Simulation summary

PtSnSe [P2$_1$3] was studied in HSE06, where its calculated band gap equals 0.77 eV.